DFT results

Crystal, Space group, Theory, Real part of the refractive index at 589 nm with the electric field 35° off the b axis, Index of refraction at 8° to the a-axis for a wavelength of 589 nm, Refractive index n for 589 nm light polarised at 45° to the c axis
triclinic C30H34N8O8, P-1, r²SCAN+rVV10 shifted to the HSE06 gap, 1.53, 1.85, 2.20